Calculated properties

Fe<sub>2</sub>Pd<sub>6</sub>Cu [#69] / r2SCAN meta-GGA / local magnetic moment on Fe 3.50 μB / local magnetic moment on Cu 0.09 μB
Ce3MgAlS7 [P63] / r2SCAN meta-GGA / local magnetic moment on Ce 0.99 μB
LiGd<sub>2</sub>Ru [#225] / r2SCAN meta-GGA / local magnetic moment on Li 0.13 μB / local magnetic moment on Gd 7.20 μB / local magnetic moment on Ru -0.50 μB
AgMn<sub>2</sub>Br<sub>6</sub> [#162] / r2SCAN+U+rVV10 / local magnetic moment on Ag -0.16 μB / local magnetic moment on Mn 4.43 μB / local magnetic moment on Br -0.03 μB
Sr<sub>3</sub>CaFe<sub>4</sub>O<sub>12</sub> [#38] / r2SCAN+U / local magnetic moment on Fe 3.48 μB
NiPt<sub>5</sub>Ag<sub>2</sub> [#139] / r2SCAN meta-GGA / local magnetic moment on Ni 1.08 μB
Li<sub>2</sub>NpMo<sub>2</sub>O<sub>10</sub> [#2] / r2SCAN+U / local magnetic moment on Np 0.81 μB
Ti<sub>5</sub>Cu [#189] / r2SCAN meta-GGA / local magnetic moment on Cu 0.05 μB
Sr<sub>2</sub>NpS<sub>4</sub> [#55] / r2SCAN+rVV10 / local magnetic moment on Np 2.91 μB
Tl<sub>2</sub>HgNpI<sub>6</sub> [#146] / r2SCAN+rVV10 / local magnetic moment on Np 3.17 μB
Ti<sub>2</sub>MnFe [#123] / r2SCAN meta-GGA / local magnetic moment on Ti -0.50 μB / local magnetic moment on Mn 1.26 μB / local magnetic moment on Fe 0.84 μB
Sr<sub>4</sub>CrRe<sub>2</sub>O<sub>12</sub> [#166] / r2SCAN+U / local magnetic moment on Cr 2.28 μB / local magnetic moment on Re -0.19 μB
BaPbNiF<sub>6</sub> [#143] / r2SCAN+U / local magnetic moment on Ni 1.74 μB
Fe<sub>2</sub>Pd<sub>9</sub>Sn [#123] / r2SCAN meta-GGA / local magnetic moment on Fe 3.59 μB
Li<sub>2</sub>PdNpO<sub>6</sub> [#146] / r2SCAN meta-GGA / local magnetic moment on Np 1.02 μB
KMo<sub>6</sub>S<sub>8</sub> [#148] / r2SCAN meta-GGA / local magnetic moment on Mo 0.12 μB